First-principles data

Within ωB97X-D3(BJ), gaseous Co(SiH3)⁺ (quartet, cation of: (silyl)cobalt) is found to have a Co–Si distance of 2.461 angstrom.